Simulation summary

NpPd2Si2 [I4/mmm]
functional: LDA
remark: not the ground state
atomic volume: 16.1 Å^3/atom

Mo-Co-Ni compound Mo3Co4Ni5 [P4/mmm]
functional: PET-OMat-S (machine-learned potential)
atomic volume: 11.7 Å^3/atom

Nb-Fe-Co compound Nb2Fe3Co [P6_3/mmc], at 12 GPa
functional: PBEsol
atomic volume: 11.8 Å^3/atom

PbZn3S4 (lead zinc sulfide) [R3m]
functional: PBEsol
atomic volume: 22.1 Å^3/atom

Ru-Pt-Ag compound Ru3Pt2Ag [Cm]
functional: SevenNet-0 (machine-learned potential)
atomic volume: 15.3 Å^3/atom

carbon ditelluride [Cmce], at 0.5 GPa
functional: HSE06+D3
atomic volume: 34.0 Å^3/atom

In4SSeTe4 [Cm]
functional: r2SCAN+D3(BJ)
atomic volume: 29.3 Å^3/atom

Fe-Co-Ni compound Fe3Co3Ni4 [P3m1]
functional: PBEsol
atomic volume: 10.6 Å^3/atom

Ca-Pb-Sn compound CaPbSn4 [Immm]
functional: r2SCAN
atomic volume: 27.9 Å^3/atom

PbCd4Se5 (lead cadmium selenide) [Imm2]
functional: PET-MAD-S 1.6+D3(BJ) (machine-learned potential)
atomic volume: 30.3 Å^3/atom

Y2FeC (yttrium iron carbide) [Immm], no spin
functional: r2SCAN
atomic volume: 20.9 Å^3/atom

Ba3SrFe2Se9 [P3m1], at 1.5 GPa
functional: PET-OMat-S (machine-learned potential)
remark: not the ground state
atomic volume: 28.7 Å^3/atom

Y-Ag-Al-Ga compound Y6Ag4AlGa [C2/m], +2.4% biaxial strain in the (010) plane
functional: PET-MAD-S 1.6 (machine-learned potential)
atomic volume: 24.4 Å^3/atom

Pd-Bi compound Pd3Bi [I4/mmm]
functional: PBEsol
atomic volume: 16.9 Å^3/atom

ordered NiS0.5Se0.5 [P-4m2]
functional: PET-OMat-S (machine-learned potential)
atomic volume: 17.3 Å^3/atom

PtGe4 (platinum germanide) [P3_121]
functional: BEEF-vdW
atomic volume: 19.1 Å^3/atom